DFT results

| Formula | Case | Theory | Remark | Mean initial-state O 1s binding-energy shift (of the 14 bonded to 1 In, 1 Ga and 1 Zn, relative to the mean of all) [eV] | Mean initial-state O 1s binding-energy shift (of the 10 bonded to 1 In, 1 Ga and 2 Zn, relative to the mean of all) [eV] |
|---|---|---|---|---|---|
| a-InGaZnO4 (cooling rate 3 K/ps) | 96 O atoms, defect-free, melt-quenched sample 2 | r²SCAN | not checked against measurements; a learned potential made the glass | -0.19 | 0.33 |